Simulation summary

Ta2AsP (#44) | DFT-LDA | N(E) within ~0.4 eV of E_F 0.209 states/eV per atom
AlSb2BiTe5 (#156), Te_Bi^{0}, 36-site supercell, all Δμ = 0 relative to the elemental phases | rev-vdW-DF2 | energy of formation 0.5 eV